## bare Ru(0001) surface, N atom (bonded to H, and to 3 Ru of the surface) of intact adsorbed NH, adsorbate coverage of 0.99 per nm²
r2SCAN+rVV10 results
bond length N-H: 1.02 Å
bond length N-Ru (to the surface): 2.00 Å
height above the adsorbate-free surface's top heavy atom: 1.2 Å

## clean Si(001)-(2×1) with one subsurface P atom just below the reaction site, reaction GeH4(g) → GeH3* + H* (dissociative adsorption) at the two atoms of one dimer (bare Si and bare Si), 2.36 nm² surface cell
transition-state theory on r2SCAN+rVV10 results
remark: this method missed its lab check on barriers
log10 of the rate of crossing the barrier in s⁻¹ (from the gas at 1 Torr, per free site, 400 °C): 3.1
log10 of the rate of crossing the barrier in s⁻¹ (from the gas at 1 Torr, per free site, 600 °C): 3.1
log10 of the rate of crossing the barrier in s⁻¹ (from the gas at 1 Torr, per free site, 800 °C): 3.1
log10 of the rate of crossing the barrier in s⁻¹ (from the gas at 1 Torr, per free site, 1000 °C): 3.2
log10 of the rate constant of crossing the barrier in s⁻¹ (from the adsorbed state, 400 °C): 10.0
log10 of the rate constant of crossing the barrier in s⁻¹ (from the adsorbed state, 600 °C): 10.5

## monoclinic hafnium oxide (space group P2_1/c, #14), P(O) defect, charge +2, spin 1/2, on the O site with 3 Hf at a mean 2.08 Å, about C1 symmetry, nucleus: P with 1 O at 1.69 Å and 3 Hf at 2.50 to 2.82 Å, part of the defect and with the most spin
hybrid DFT (HSE06) results
remark: this charge is never the stable one; the isotropic part lacks core polarization
principal ³¹P hyperfine value (smallest in size): -7.26 MHz
principal ³¹P hyperfine value (middle in size): 10.3 MHz
principal ³¹P hyperfine value (largest in size): 689 MHz

## EtSH adsorbed on Ge(100)-(2×1), with one H on each dimer atom, coverage 0.78 × 10¹⁴ cm⁻², molecular state
RPBE-D3//r2SCAN+rVV10 results
remark: not checked against measurements
adsorption energy (negative if bound): -0.30 eV